DFT results

Within HSE06, the O_N–Al_B complex in h-BN (at the measured lattice, charge 0, spin 1/2, about Cs symmetry, nucleus: N with 3 B at 1.44 to 1.47 Å, 1.47 Å from the atom with the most spin, mean of 2 alike) is found to have a principal component of A(¹⁴N) with the smallest absolute value of 7.78 MHz, a ¹⁴N principal hyperfine coupling constant (middle by magnitude) of 8.09 MHz, a ¹⁴N HFC tensor principal value of greatest magnitude of 16.2 MHz and a core-polarization contribution to the ¹⁴N isotropic hyperfine coupling constant of -2.28 MHz.
Within HSE06, the N_i–Y_Al complex in wurtzite AlN in P6_3mc, no. 186 (charge +2, spin 1/2, about C1 symmetry, nucleus: N with 4 Al at 1.86 to 1.89 Å, 2.69 Å from the atom with the most spin) is found to have a principal component of A(¹⁴N) with the smallest absolute value of 5.27 MHz, a ¹⁴N principal hyperfine coupling constant (middle by magnitude) of 5.28 MHz, a ¹⁴N HFC tensor principal value of greatest magnitude of 13.5 MHz and a core-polarization contribution to the ¹⁴N isotropic hyperfine coupling constant of -2.52 MHz.